DFT results

At the ωB97M-V//ωB97X-D3(BJ) level, removal of one neutral chlorine atom from CF2Cl⁺ in vacuum to leave CF2⁺ (remark: not checked against measurements) shows a dissociation energy at 0 K of 5.03 eV.
At the r2SCAN-D4//ωB97X-D3(BJ) level, dissociative ionization of gaseous NiO(OH) into Ni(OH) + O⁺ + 2 e⁻ by electron impact (remark: not checked against measurements) shows a thermochemical threshold energy at 0 K of 18.09 eV.
According to r2SCAN meta-GGA, silicon carbide (SiC) (No. 186) (4H polytype, in biaxial tension in (0001), equal strains in the plane, free along its normal) has a strain energy (at 0.8% biaxial strain) of 2.5 meV/atom, a strain energy (at 2% biaxial strain) of 15.3 meV/atom, a strain energy (at 4% biaxial strain) of 58.6 meV/atom, a strain energy (at 6% biaxial strain) of 125.8 meV/atom, a strain energy (at 8% biaxial strain) of 213.2 meV/atom and a strain energy (at 10% biaxial strain) of 317.2 meV/atom.
According to optB88-vdW//r2SCAN+rVV10, (cyclopentadienyl)trimethoxohafnium adsorbed on a full inhibitor layer of acetic acid (bound by AcOH + OH* → C2H3O2* + H2O; 3.4 per nm²) on amorphous SiO2 surface bearing 4.1 OH groups per nm² (1.45 nm² cell) (remark: not checked against measurements; one patch of a glass that a learned potential made; the slab has a lower form) has a molecular adsorption energy (negative if bound) of -1.03 eV.
At the HSE06 on r2SCAN geometries level, a Zn atom (bonded to 5 O; 3.64 Å from the defect) at an O vacancy holding one H (charge -1; as H on metal; the missing O was bonded to 4 Zn; nearest metals Zn at 1.9 Å, Zn at 2.1 Å, Zn at 2.1 Å, Zn at 2.8 Å and Zn at 3.0 Å) in amorphous In-Ga-Zn oxide (In:Ga:Zn = 1:1:4) (remark: such values missed their lab check; a learned potential made the glass; it may ionize in a larger cell; metals trap two of the electrons, and in HSE06 such forms are almost never as stable as charge +1) shows a quadrupole coupling C_Q of ⁶⁷Zn of -14.5 MHz.
According to PBEsol + a wind-force scattering model, the jump of one solute Nb atom into a neighboring Ru vacancy in ruthenium metal (Ru) (No. 194) (2.64 Å jump with fractional vector 0.33, 0.67, 0.5) (remark: the same calculation in r2SCAN missed its lab check; its sign is often wrong in transition metals) has an electron-wind coefficient K, the wind's effective charge times the resistivity (negative if pushed along the electron flow) (current along the jump) of 108 μΩ cm.
According to r2SCAN meta-GGA, an adsorbed Ca atom on Ca-terminated CaSi(010) (CrB structure) (ideal cut, lowest-energy termination) (remark: not checked against measurements; uses lower magnetic states in which it wasn't relaxed) has a Vineyard attempt frequency (along [001]) of 3.7 THz and a magnitude of the saddle's imaginary frequency (along [001]) of 1.6 THz.
According to scalar-relativistic r2SCAN, the F–In pair (neutral atoms, isolated) (lowest electronic state found) has a highest occupied orbital energy (1.1 Å apart) of -3.01 eV, a highest occupied orbital energy (1.2 Å apart) of -3.90 eV, a highest occupied orbital energy (1.3 Å apart) of -4.61 eV, a highest occupied orbital energy (1.4 Å apart) of -5.15 eV, a highest occupied orbital energy (1.5 Å apart) of -5.56 eV and a highest occupied orbital energy (1.6 Å apart) of -5.89 eV.
According to DD-RSH-CAM, Si on F's site in CaF2 (Fm-3m) has a zero phonon line (hole capture at charge +2) of 8.35 eV, a relaxation energy (hole capture at charge +2) of 3.22 eV, a mean phonon energy (hole capture at charge +2) of 36 meV, a lower bound on the Huang Rhys factor (hole capture at charge +2) of 90.0, a classical barrier to nonradiative capture (hole capture at charge +2) of 2.04 eV and an emission peak if radiative (hole capture at charge +2) of 5.13 eV.
According to r2SCAN+rVV10, wurtzite ZnO with Li on 25% of the cation sites and B on 25% of the cation sites (stress-free, one quasi-random Zn24Li12B12O48 cell) has an effective coordination number of O of 1.9 and a mean bond length of O of 1.555 Å.
At the r2SCAN-D4//ωB97X-D3(BJ) level, gaseous Mo(CO)(PMe3)⁻ (doublet, anion of: carbonyl(trimethylphosphine)molybdenum) (remark: a ground state's spin is unsure) shows an electronic energy of the quartet relative to the doublet of 0.02 eV.
At the rev-vdW-DF2 level, N2H4* dissociation to NH2NH* and H* on the Mo(110) surface at a Cp precoverage of 2.3 nm⁻² (1.75 nm² cell) (remark: this method missed its lab check on clean surfaces' barriers; the barrier may be too high, as the path starts above the reactants' lowest state; the clean surface's cell may differ in width) shows an energy of the transition state less that on the clean surface, both relative to the gas of 0.45 eV.
According to r2SCAN on r2SCAN+rVV10 geometries, the reaction Si-C + NH3 → Si-NH2 + H-C of one molecule with one Si-C bond in a-SiC:H with 42 at.% H (modeled as Si40C44H60) (at one 1.88 Å bond picked as typical, with the attacked Si bonded to 4 C, and the leaving C to 2 H and 2 Si at angles of 107°, 108° and 111° to the bond) (remark: not checked against measurements; the glass is a bond-switching model) has an energy of the molecule beside the bond before it reacts (relative to the free gas and the empty glass) of -0.13 eV.
According to ωB97M-V//ωB97X-D3(BJ), the gas-phase dissociative ionization e⁻ + SbMe2(SMe) → SbMe2 + SMe⁺ + 2 e⁻ (remark: not checked against measurements) has a thermochemical threshold energy at 0 K of 11.71 eV.
According to r2SCAN+rVV10 on r2SCAN geometries, an extra Ga atom in amorphous Al2O3 (charge +1, mean over cells) (remark: not checked against measurements; a learned potential made the glass; a lower path may be missing) has a barrier to migrate 10 Å from its lowest site of 3.80 eV.
At the optB88-vdW//r2SCAN+rVV10 level, the reaction HfCl4 → HfCl3* + Cl* at a full inhibitor layer of hexafluoroacetylacetone (enol) (bound by Hhfac → C5HO2F6* + ½ H2; 2.7 per nm²), less one molecule per cell, on bare Cu(111) surface (1.48 nm² cell) (remark: not checked against measurements; the inhibitors move aside, over an unknown barrier) shows a transition-state energy (relative to the separated reactants) of -0.60 eV, an activation barrier (from the adsorbed state) of 0.26 eV, a shift of the transition-state energy by the inhibitor (inhibited less uninhibited surface, each at its best site) of 0.11 eV and a reaction energy (from the separated reactants to the adsorbed products) of -0.70 eV.
At the RPBE level, Au2/W(110) (lowest form found, unreacted with the surface) (remark: the same calculation in r2SCAN+rVV10 missed its lab check) shows a binding energy per atom against isolated adatoms (positive if bound) of -0.01 eV, an energy to detach one atom as an isolated adatom of -0.03 eV, an energy per atom relative to the bulk metal of -0.71 eV and a binding energy per atom against free atoms (positive if bound) of 3.17 eV.
According to r2SCAN+rVV10, the reaction N-SiH2(NHtBu)* + NH3 → N-SiH2(NH2)* + tBuNH2 (co-reactant's ligand exchange; following N-H* + SiH2(NHtBu)2 → N-SiH2(NHtBu)* + tBuNH2; the grafted Si is bonded to one NH of the surface) on β-Si3N4(0001) surface with 6.0 NH2/nm² and 6.0 NH/nm² (1.50 nm² cell) has a length of the new Si-N bond in the product of 1.72 Å.
At the rev-vdW-DF2 level, a 5-layer stack of MoS2 in AbA BcB CaC AbA BcB stacking (sites lettered from the bottom, anions in capitals) (remark: not checked against measurements) shows a lattice constant (fixed at the lone layer's) of 3.163 Å, an interlayer binding energy (per interface) of 22.66 meV/Å², an electrostatic potential step (vacuum above minus below) of -252.1 mV and an out-of-plane 2D polarization (positive upward) of -2.232 pC/m.
According to ωB97M-V//ωB97X-D3(BJ), gaseous Rh(SiH3)⁻ (anion of: (silyl)rhodium) has a ground-state spin multiplicity of 2.
At the HSE06 on r2SCAN+rVV10 geometries level, α-PbO2-type TiO2 co-doped with 1 Al on Ti sites and 1 Cl on O sites in 16 formula units (lowest arrangement found, stress-free, space group P1) (remark: not checked against measurements; the α-PbO2-type cell's phonons weren't tested) shows a calculated band gap of 4.1 eV.
At the HSE06 + transition-state theory with r2SCAN prefactors level, interstitial hydrogen in low-density amorphous InGaZnO4 (4.75 g/cm³) (168-atom sample no. 7) (remark: a learned potential made the glass; the activation energy is too high, to judge by measurements) shows an activation energy of the defect's diffusivity (charge +1, 100 to 400 °C) of 1.60 eV and a log10 of the diffusivity's Arrhenius prefactor in cm²/s (charge +1, 100 to 400 °C) of -0.9.
At the RPBE//rev-vdW-DF2 level, HCN adsorbed on the Rh (211) facet (remark: the same calculation in rev-vdW-DF2 missed its lab check on binding energies) shows a harmonic free energy of adsorption at 10 Pa (200 °C) of -0.05 eV, a harmonic free energy of adsorption at 10 Pa (300 °C) of 0.21 eV and a harmonic free energy of adsorption at 10 Pa (400 °C) of 0.47 eV.
According to r2SCAN meta-GGA, the Ag(Zn)–Zn(i) complex in zincite (zinc(II) oxide) (charge +1) (remark: such values missed their lab check, which had only other elements) has an initial-state Zn 2p binding-energy shift from the perfect crystal (one atom 1.2 Å from the defect's centre) of 1.43 eV, an initial-state Zn 2p binding-energy shift from the perfect crystal (mean over 2 atoms 3.1 Å from the defect's centre) of 0.77 eV, an initial-state Zn 2p binding-energy shift from the perfect crystal (mean over 2 atoms 3.3 Å from the defect's centre) of 0.77 eV, an initial-state Zn 2p binding-energy shift from the perfect crystal (mean over 2 atoms 3.5 Å from the defect's centre) of 0.64 eV and an initial-state Zn 2p binding-energy shift from the perfect crystal (one atom 3.7 Å from the defect's centre) of 0.83 eV.